DFT results

DD-r²SCAN run on m-HfO2, Au in an interstitial position (Au_{i}), total magnetic moment 0 μB for q = +1 and 1 μB for q = 0 (remark: one charge is never the lowest (negative U)) finished: transition level above valence band (+1/0) = 4.54 eV, transition level below conduction band (+1/0) = 2.04 eV